Calculated properties

v2-sregTM gives a sheet of AgBSe2 [P-1] (2 layers) an effective mass of electrons of 0.46 m_0. LDA gives BaSrSnTiO6 [F-43m] (remark: doubtful) an effective mass of electrons of 2.97 m_0. HSE06 predicts that Cd2Mg5ZnTe8 [Amm2] has an effective mass of electrons of 0.16 m_0. HISS gives Ga₄AlN₃P₂ [C2] an effective mass of electrons of 0.35 m_0. r2SCAN predicts that Hg2Zn8S2Te3Se5 [C2] has an effective mass of electrons of 0.10 m_0. HSE06 predicts that RbKAuAs [Ama2] has an effective mass of electrons of 0.33 m_0. vdW-DF predicts that perovskite RbCaH₃ has an effective mass of electrons of 0.53 m_0. vdW-DF2 gives Sc₂AsPS₈ [P1] an effective mass of electrons of 1.09 m_0. r2SCAN gives BaSrPtO3 [C2/m] (remark: doubtful) an effective mass of electrons of 0.41 m_0. PBEsol gives Pb3CdSnS5 [R3m] (remark: doubtful: the gap is so narrow that the bands may be inverted) an effective mass of electrons of 0.14 m_0. rVV10 predicts that a two-dimensional crystal of ZrTeS₄ [C2/m] (layer count 2) (remark: doubtful) has an effective mass of electrons of 0.22 m_0. r2SCAN predicts that β-Mg₂P₂O₇ has an effective mass of electrons of 0.47 m_0. rVV10 gives a two-dimensional crystal of PtTeSe₄ [P-1] (layer count 2) (remark: doubtful) an effective mass of electrons of 0.43 m_0. r2SCAN+rVV10 predicts that FeWO₄Cl [P4/nmm] (remark: not the ground state; doubtful) has an effective mass of electrons of 1.59 m_0. v2-sregTM gives a sheet of YSiTe3 [P-31m] (2 layers) an effective mass of electrons of 0.37 m_0. r2SCAN predicts that SrMg2F6 [P-31m] has an effective mass of electrons of 0.54 m_0. r2SCAN predicts that ScTaO₄ [Pmn2₁] has an effective mass of electrons of 0.91 m_0. PBEsol gives ThZrTiO₆ [Cm] (remark: doubtful) an effective mass of electrons of 3.24 m_0. r2SCAN gives CuGeNO [Pmc2₁] an effective mass of electrons of 0.51 m_0. PBEsol gives CaGe2O5 [Pbam] an effective mass of electrons of 0.31 m_0. HISS predicts that a two-dimensional crystal of orthorhombic SiP₂ [Pnma] (layer count 2) (remark: doubtful) has an effective mass of electrons of 0.47 m_0. PBEsol predicts that Ba₂CN₂Br₂ [C2/m] has an effective mass of electrons of 0.42 m_0. r2SCAN gives In₂Ga₂BAs₅ [Cm] an effective mass of electrons of 0.24 m_0. r2SCAN predicts that ordered MgSn₀.₅Ge₀.₅O₃ [C2/m] has an effective mass of electrons of 0.29 m_0. AM05 gives Pb₄GeTe₅ [I4] an effective mass of electrons of 0.28 m_0. r2SCAN+SOC predicts that Ba₂MgF₆ [P-3m1] has an effective mass of electrons of 0.87 m_0. r2SCAN predicts that In₃Al₂Ga₂P₂As₅ [Cm] has an effective mass of electrons of 0.08 m_0. TPSS gives RbKCaH₄ [I4mm] (remark: doubtful) an effective mass of electrons of 0.84 m_0. HLE17 predicts that a sheet of ZrSnS4 [Pmn21] (1 layer) has an effective mass of electrons of 0.37 m_0. r2SCAN predicts that Ca₃MgO₈ [R-3] (remark: doubtful) has an effective mass of electrons of 2.99 m_0. HISS+SOC predicts that ordered InP₀.₅Sb₀.₅ [Cm] has an effective mass of electrons of 0.05 m_0. MS-PBEl gives ordered FeSbSe₀.₂₅S₀.₇₅ [P1] (remark: doubtful) an effective mass of electrons of 2.11 m_0.